Sr₂NpS₄ (Pbam), 237Np Mössbauer effect
functional: r2SCAN+rVV10
neptunium isomer shift referenced to NpAl₂: -3 mm/s

tetragonal AgInSe₂(101)/tetragonal ZnSnAs₂(101), fit 2
functional: r2SCAN+rVV10 with HSE06 band edges
remark: this method missed its lab check
valence band offset of the film with respect to the substrate: -0.42 eV
conduction band offset of the film with respect to the substrate: -0.18 eV

Mn₂FeGa (Fm3̄m)
functional: r2SCAN+SOC
MAE per unit volume: -1.66 MJ/m³
magnetocrystalline energy: -0.18 meV per magnetic atom

CdZn₄Te₄Se (Imm2)
functional: r2SCAN+rVV10
rms vibrational amplitude of cadmium along a single axis at T = 298 K: 0.136 Å
rms vibrational amplitude of zinc along a single axis at T = 298 K: 0.126 Å
rms vibrational amplitude of tellurium along a single axis at T = 298 K: 0.109 Å
rms vibrational amplitude of selenium along a single axis at T = 298 K: 0.113 Å

Zr₃Co₂CuAl₃ (P6̄2m)
functional: r²SCAN
Θ_CW: -67 K
spin wave (SW) bandwidth W_SW: 709 meV
maximum spin-wave velocity: 170 km s⁻¹
lowest spin-wave speed c_min: 120 km s⁻¹

MnAuSb (F-43m), 197Au Mössbauer spectrum
functional: r²SCAN
quadrupole splitting ΔE_Q of Au: -0.05 mm/s
principal EFG component V_zz at the Au site: -0.47 ×10²¹ V/m²
gold electric field gradient (EFG) asymmetry parameter: 0.36

Sc₂GeSe₄ (Fd3̄m), substitutional Mn impurity at the Ge site (Mn_Ge), defect formation energy minimized over growth conditions
functional: r2SCAN+rVV10 with HSE06 band edges
remark: Its formation energy is below zero at every Fermi level, so either the crystal takes up this defect in bulk, or a competing phase that would limit it isn't listed
formation energy at the VBM for charge state 0: -0.56 eV

Ti4FeZn3 (P4/mmm)
functional: r2SCAN+SOC
MAE per unit volume: -0.087 MJ/m³
magnetocrystalline energy: -0.065 meV per magnetic atom

FeAs4 (C2/m), holes
functional: HSE06+SOC
thermopower at 300 K for a doping level of 1e+21 cm⁻³: 19 μV/K

Sc₂MgAu₂Zn₂Al (P4̄m2), 197Au Mössbauer effect
functional: r²SCAN
quadrupole splitting ΔE_Q of Au: 0.24 mm/s
principal EFG component V_zz at the Au site: 2.17 ×10²¹ V/m²
gold electric field gradient (EFG) asymmetry parameter: 0.38

(C4N4S4Cl2)(PF6) (C2/c)
functional: r2SCAN+rVV10
magnetic moment: 0.00 μB per atom

La₅Tc₂O₁₂ (C2/m)
functional: r²SCAN
Θ_CW: -204 K
maximum spin-wave velocity: 46 km s⁻¹

Cu2WO4 (P-1), Fe on Cu's site, site 2i at 0.22 0.7 0.4
functional: r2SCAN with HSE06 band edges
trap depth E_c − E_t (0/−1): 0.06 eV

Cr₂RhC (R3̄m)
functional: r²SCAN
Θ_CW: -639 K

Mg₈Ir₄B (Fd3̄m), 193Ir Mössbauer effect
functional: r²SCAN
quadrupole splitting ΔE_Q of Ir: -1.67 mm/s
principal EFG component V_zz at the Ir site: -10.9 ×10²¹ V/m²
iridium electric field gradient (EFG) asymmetry parameter: 0.00

HfCo₂Zn (P4/mmm)
functional: r²SCAN
remark: The state that began with all its spins parallel has lost its moments, and lies 14 meV per spin above this order in r2SCAN, which is far less than parallel spins do in the model. So its spins don't follow the model, and none of these values can be relied on
Néel temperature: 626 K

Ca₈Ga₂Si (C2/m)
functional: r²SCAN
principal EFG component V_zz at the Si site: 1.57 ×10²¹ V/m²
silicon electric field gradient (EFG) asymmetry parameter: 0.61

GeI₂/HfSe₃ bilayer
functional: r2SCAN+rVV10
interfacial dipole step ΔV: -0.008 eV

VMnRuGa (P4mm)
functional: r²SCAN
spin wave stiffness parameter D_sw: 847 meV Å²
exchange stiffness: 13 pJ/m

AgInTeS (Cc), substitutional Mn impurity at the In site (Mn_In), defect formation energy minimized over growth conditions
functional: r2SCAN+rVV10 with HSE06 band edges
remark: further charges may be stable
ΔH_f (E_F = E_VBM + E_g/2): 0.82 eV

CrGeOS (P1)
functional: r²SCAN
m_h* at 15° from [101̄]: 0.71 m₀
m_h* at 23° from [11̄0]: 1.7 m₀
m_h* at 18° from [111]: 8.9 m₀

Y2HfIr4Ga3 (P-4m2)
functional: r²SCAN
C44: 10.7 GPa

Gd2SBr2 (R-3m)
functional: r²SCAN
Néel temperature: 66 K
mean-field transition temperature T_MF: 124 K
spin wave (SW) bandwidth W_SW: 15 meV

Fe5Co4Ge (C2/m)
functional: r2SCAN+SOC
MAE per unit volume: 0.060 MJ/m³
magnetocrystalline energy: 0.0048 meV per magnetic atom
magnetic anisotropy field H_K: 0.072 T
magnetic hardness parameter: 0.13
theoretical maximum energy product: 116 kJ/m³